Simulation summary

amorphous In-Ga-Zn oxide (In:Ga:Zn = 1:3:6), Ga atom (bonded to 4 O at 1.81 to 1.86 Å), defect-free, quenched sample 1 by r2SCAN (remark: such values missed their lab check; a learned potential made the glass) → ⁷¹Ga quadrupole coupling C_Q (eQV_zz/h) 14.9 MHz, electric field gradient asymmetry parameter 0.50
first transition state in the aqueous cleavage of the Si-N bond of Si(NHSiH3)2(OH)-NHSiH3 (a cluster model of silicon nitride) by HF with HCl, 3 further explicit waters, etchant at 1 mol/L, its parts already together, associative path; at this point: Si-F forms and 2 H transfers by B3LYP-D4/C-PCM → Si–N distance to the leaving group 1.700 Å, imaginary frequency (absolute value) 65 cm⁻¹, silicon–fluorine separation along the forming bond 2.451 Å, bond angle between the attacking and departing groups 77 degrees
SiH2 adsorbed on Si0.5Ge0.5(100)-(2×1), with one H on each dimer atom, coverage 0.82 per nm², reacted: its Si on 1 Ge and 1 Si, inserted into a surface bond, and in the surface 1 Ge-Si bond opened by r²SCAN+rVV10 (remark: one random arrangement of the alloy) → nonlocal dispersion contribution to the adsorption energy -0.16 eV
I [Immm, #71], r2SCAN structure, axes a < b < c by LAK (remark: without dispersion, so weakly bound layers or chains may lie too far apart; the lattice has imaginary phonons at 295 K in one or more functionals) → ρ₀λ product along a (constant mean free path approximation) 7.69 ×10⁻¹⁶ Ω m², ρλ along the b axis at constant λ 20.7 ×10⁻¹⁶ Ω m², ρ₀λ product along c (constant mean free path approximation) 2770 ×10⁻¹⁶ Ω m², resistivity times electron mean free path (same λ for all states, from the directional mean of the conductivity) 16.8 ×10⁻¹⁶ Ω m²
F interstitial in amorphous InGaZnO4 (cooling rate 270 K/ps), at a site where it rests at charge -1 as a fluoride ion, with F bonded to Ga at 1.97 Å, Ga at 2.03 Å, Fermi level at the conduction band minimum, against ½F2 by HISS (remark: a learned potential made the glass; not checked against measurements; one site in one model) → formation energy at charge -1 -4.05 eV
unsupported 8-cation-layer (101) slab cleaved from ferroelectric o-HfO2 (Pca21), polar axis c, with 2 × (F⁻ added on the positive face and O replaced by F on the negative face) per 36 Å² cell by r²SCAN+rVV10 (remark: not checked against measurements; it may have no barrier to the lower form; only metastable) → mean cation–F bond length for 2-coordinate F on the positively polarized surface 2.16 Å, mean net Bader charge of F coordinated to 2 metal atoms at the positive polar face -0.77 e, mean cation–O bond length for 2-coordinate O on the positively polarized surface 1.97 Å, mean net Bader charge of O coordinated to 2 metal atoms at the positive polar face -1.19 e, mean cation–O bond length for 3-coordinate O on the positively polarized surface 2.12 Å, mean net Bader charge of O coordinated to 3 metal atoms at the positive polar face -1.30 e
Cl_O in amorphous In-Zn oxide (In:Zn = 5:1), at an O site originally bonded to In at 2.04 Å, In at 2.11 Å, In at 2.15 Å by HSE06 (remark: a learned potential made the glass; not checked against measurements; one site in one model; includes a lasting rearrangement of the glass) → (1+/1-) transition level below the conduction band -1.55 eV
α-quartz SiO2, O(i)–O(i) pair, charge +1, spin 1/2, about C2 symmetry, nucleus: Si with 4 O at 1.60 to 1.62 Å, 3.59 Å from the atom with the most spin, mean of 2 alike by PBEsol on HSE06 geometries (remark: the isotropic part lacks core polarization) → isotropic part of the ²⁹Si hyperfine tensor 0.36 MHz, anisotropic HF interaction constant b for ²⁹Si (defined by A∥ = a + 2b) -0.31 MHz
wurtzite GaN [P6_3mc, #186], K(Ga), with the pure elements as reservoirs by r²SCAN with HSE06 band edges + a polaron self-interaction correction (remark: not converged with the cell's size; not checked against measurements) → E_form (E_F at midgap) 6.42 eV, energetically most favorable charge state, Fermi level halfway between VBM and CBM -1 e
W [Im-3m, #229], cobalt replacing tungsten at the 71-degree mixed (1/2)⟨111⟩ dislocation, Burgers vector 1/2⟨111⟩, line along ⟨111⟩, glide plane (110), one defect per 8.2 Å of line by RPBE on PBEsol geometries (remark: the same calculation in r2SCAN missed its lab check) → binding energy to the dislocation (positive = attractive) 1.34 eV
TiN (100), bare, reaction triazole → C2H2N3* + H* (by N-H scission, with the H going to the surface's N; triazole = 1,2,4-triazole), 1.16 nm² cell by RPBE//r²SCAN+rVV10 (remark: r2SCAN+rVV10 missed its lab check on barriers) → TS energy relative to separated reactants -0.01 eV
SiH3OH on the (321) surface of molybdenum by r²SCAN+rVV10//rev-vdW-DF2 (remark: the same calculation in rev-vdW-DF2 missed its lab check; some starts fell apart, so it may be short-lived) → adsorption energy E_ads (negative = bound) -2.74 eV, ΔE_f (vs. H2O(g), SiH4(g), H2(g)) -3.41 eV
the aqueous cleavage of the Si-N bond of SiF3-NHSiH3 (a cluster model of silicon nitride) by two HF, 3 further explicit waters, etchant at 1 mol/L, its parts already together, associative path by ωB97M-V/C-PCM//B3LYP-D4 (remark: this method missed its lab check; rough, as its top isn't a saddle; ωB97M-V's Si-N barriers are far below those from measured etch rates) → ΔG‡ at 25 °C (maximum rise in G from the reactants or any prior minimum) 47.7 kJ/mol, per-bond log10 TST rate (rate in s⁻¹) for 1 M preassociated etchant at T = 25 °C 4.4
silicon–fluorine bond cleavage in Si(OH)3-F by NH3 under aqueous conditions, 3 further explicit waters, etchant at 1 mol/L, associative path by ωB97M-V/C-PCM//B3LYP-D4 (remark: this method missed its lab check; the change with temperature is unreliable) → log10 of the per-bond transition state theory rate in s⁻¹ at 80 °C in 1 M etchant 0.1
amorphous InGaZnO_x (In/Ga/Zn molar ratio 3/1/2), In atom (bonded to 6 O; 3.98 Å from the defect) at an O vacancy (charge 0; the missing O was bonded to 1 In, 1 Ga and 2 Zn; nearest metals Ga at 1.7 Å, Zn at 1.8 Å, Zn at 1.9 Å, In at 2.6 Å and Ga at 3.3 Å) by LAK on r²SCAN geometries (remark: such values missed their lab check, which had only other elements; a learned potential made the glass) → quadrupole coupling constant C_Q of ¹¹⁵In 281 MHz
normal In-O bond near the interface of a-Al2O3 on a-InGaZnO4, 3.3 Å into the amorphous InGaZnO4 from interface 2, total charge 0, reaction: In-O + HF → In-F + H-O by r2SCAN (remark: one path at one site in one model; more than one step, with one saddle converged; not checked against measurements) → reverse energy barrier 0.74 eV
gaseous W(O)H, name: hydridooxotungsten by ωB97M-V//ωB97X-D3(BJ) (remark: not checked against measurements) → ionisation energy (vertical) 8.39 eV, adiabatic ionization potential 7.93 eV, vertical EA 1.45 eV, electron affinity E(optimized neutral) − E(optimized anion) 1.48 eV, vertical photodetachment energy of the anion 1.50 eV
Ta2N [P-31m], Au migration by the vacancy mechanism, on Ta's site, paired with a vacancy of Ta by r2SCAN → net Bader charge of the Au atom in the transition state -0.67 e, Au magnetic moment at the saddle point 0.0 μB, defect relaxation volume in the saddle-point configuration 2.8 Å3, d_min(Au-N) at the TS 2.44 Å, d_min(Au-Ta) at the TS 2.72 Å
breaking of the gallium–oxygen bond by HF in water in the Ga(OH)2(H2O)–OIn(OH)2(H2O) cluster model of indium, gallium, zinc or tin oxide (for example IGZO or ITO), 3 further explicit waters, etchant at 1 mol/L, a path on which the metal first binds the new group by ωB97M-V/C-PCM//B3LYP-D4 (remark: this method missed its lab check; the metal has fewer neighbors than in many solids, so may react far more easily than its film; the metal may hold too few waters; ωB97M-V's barriers on metals are below measured ones; forms with a further bridge, which can be much lower, were left out) → ΔG‡ at 25 °C (maximum rise in G from the reactants or any prior minimum) 30.1 kJ/mol, log10 of the per-bond transition state theory rate in s⁻¹ at 25 °C in 1 M etchant 7.5
bare Ru(0001) surface, F atom (bonded to W; F-W 1.86 Å) of intact adsorbed WF6, coverage 0.99 per nm² by PBEsol ΔSCF on r²SCAN+rVV10 geometries (remark: its lab check passed, but had no case like this) → F 1s BE (vs. E_F, one-point calibration to experiment) 683.94 eV
gaseous C2F5CH=CH2, name: 3,3,4,4,4-pentafluoro-1-butene by ωB97M-V//ωB97X-D3(BJ) (remark: the ion is at best metastable) → C 2p character of the excess-electron orbital in the highly stretched anion 72 %, F 2p character of the excess-electron orbital in the highly stretched anion 22 %, root-mean-square radius of the extra electron's orbital in the much stretched anion 1.9 Å
transition state of the gas-phase reaction HfCpCl3 + Si(NH2)4 → Hf(NH2)CpCl2 + SiCl(NH2)3, singlet path; second reactant: a molecular model of an amino group; surface modeled: silicon nitride by ωB97X-D3(BJ) (remark: another of the model's groups binds in the highest saddle, which may lie too low) → breaking Hf–Cl bond length 3.72 Å, Mayer bond order of the scissile hafnium–chlorine bond 0.18, breaking Si–N bond length 1.78 Å, Mayer bond order of the scissile silicon–nitrogen bond 0.96, interatomic distance R(Hf-N) of the incipient bond 2.31 Å, Mayer bond order of the incipient Hf···N bond 0.56
sphalerite-type GaN with Ca and Nb occupying 4.17% and 2.08% of the cation sublattice, respectively, stress-free, one quasi-random Ga45Ca2NbN48 cell by HSE06 on r²SCAN+rVV10 geometries (remark: this method missed its lab check) → calculated band gap (counting any defect levels) 2.49 eV
amorphous InZnO_x (In/Zn = 1/3), Zn atom (bonded to 4 O; 2.85 Å from the defect) at an O vacancy holding one H (charge +1; as H on metal; the missing O was bonded to 3 In and 1 Zn; nearest metals Zn at 2.0 Å, In at 2.1 Å, In at 2.2 Å, In at 2.7 Å and Zn at 2.8 Å) by LAK on r²SCAN geometries (remark: such values missed their lab check; a learned potential made the glass; the sign means little, as η is near 1) → C_Q (e²qQ/h) of ⁶⁷Zn 17.7 MHz
fluorinated m-ZrO2(-111) (18.0 F/nm²) with adsorbed NO, coverage 0.75 per nm², intact by r²SCAN+rVV10 (remark: the surface is metastable, as it has a lower form) → Bader charge on the adsorbate (net, positive for electron loss) 0.07 e, adsorption-induced vacuum level shift -0.27 eV, absolute net spin population of the adsorbate from Hirshfeld analysis 0.89 μB
Rh [Fm-3m, #225], isolated [111] nanowire with a diameter of 0.56 nm, made, 12 atoms per repeat, 300 K, current along the wire by RPBE on rescaled r²SCAN geometries (remark: not checked against measurements; a lower magnetic state may have been missed) → ballistic conductance G_b with E_F shifted by -0.2 eV 4.39 G₀, ballistic conductance G_b with E_F shifted by -0.1 eV 3.10 G₀, ballistic conductance G_b with E_F shifted by +0.1 eV 3.10 G₀, ballistic conductance G_b with E_F shifted by +0.2 eV 2.91 G₀
TiTaN2 [I41/amd], Al migration by the vacancy mechanism, an ordered alloy, on N's site, paired with a vacancy of N by r2SCAN → Q_Bader(Al), lowest-energy state 0.32 e, μ(Al) in the lowest-energy state 0.0 μB, relaxation volume in the lowest-energy state 11.7 Å3, shortest Al–Ti interatomic distance in the most stable configuration 2.27 Å, shortest Al–Ta interatomic distance in the most stable configuration 2.44 Å, shortest Al–N interatomic distance in the most stable configuration 2.85 Å
the aqueous cleavage of the Sn-N bond of Sn(OH)3-NHSn(OH)3 (a cluster model of the oxidised surface of a nitride of Sn) by HF with H3O⁺, 3 further explicit waters, etchant at 1 mol/L, its parts already together, a path on which the metal first binds the new group by r²SCAN-D4/SMD//B3LYP-D4 (remark: this method missed its lab check; the metal has fewer neighbors than in many solids, so may react far more easily than its film; the metal may hold too few waters; ωB97M-V's barriers on metals are below measured ones; forms with a further bridge, which can be much lower, were left out) → ΔG‡ at 25 °C (maximum rise in G from the reactants or any prior minimum) 82.6 kJ/mol, per-bond log10 TST rate (rate in s⁻¹) for 1 M preassociated etchant at T = 25 °C -1.7
parallel PtS2 homobilayer with the stacking sequence AbC BcA, sites lettered from the bottom, anions in capitals by HSE06 on r²SCAN+rVV10 geometries (remark: not checked against measurements) → vacuum-aligned VBM (upper-side vacuum as zero, at 0.27 of the Γ-to-K path) -6.586 eV, layer 1 character of the valence-band maximum (bottom layer = 1) 50 %, layer 2 character of the valence-band maximum (bottom layer = 1) 50 %, conduction band minimum (CBM) relative to the top-side vacuum level, at 0.50 of the way from Γ to M -4.518 eV, contribution of layer 1 from the bottom to the conduction band minimum 50 %, contribution of layer 2 from the bottom to the conduction band minimum 50 %
e + BOCl → Cl + BO+ + 2e (dissociative ionization, gas phase) by B2GP-PLYP-D3(BJ)//ωB97X-D3(BJ) (remark: not checked against measurements) → thermodynamic energy threshold E_thr at 0 K 18.15 eV
Sb substituting for Si at the Σ5 (210)[001] symmetric tilt grain boundary in fluorite NiSi2, one solute atom per 1.30 nm² by RPBE (remark: not checked against measurements; the cut leaves faces that lie above the crystal's plain ones) → free-surface minus interface segregation energy per solute atom (Rice-Wang, negative = embrittling), with the solute at its as-cleaved surface site -0.87 eV
the gas-phase dissociative ionization e⁻ + AlH2(tBu) → AlH2 + tBu⁺ + 2 e⁻ by B2GP-PLYP-D3(BJ)//ωB97X-D3(BJ) (remark: not checked against measurements) → thermodynamic energy threshold E_thr at 0 K 9.57 eV